Si-centred dangling bond with C₃ back-bonds near the nitrogen-incorporated SiO₂/4H-SiC polar-face interfaces, 0.7 Å into the 4H-SiC from interface 1, the Si face, (0001), of 4H-SiC against nitrided SiO2, total charge 0, reaction: Si• + H2 → Si-H + H
functional: LC-ωPBE
remark: one path at one site in one model; the same calculation in HSE06 missed its lab check
energy of the initial state relative to the neutral dangling bond alone and H2 in the gas: 0.23 eV
energy of the transition state relative to the neutral dangling bond alone and H2 in the gas: 0.80 eV
reaction energy from separated reactants to separated products: 0.57 eV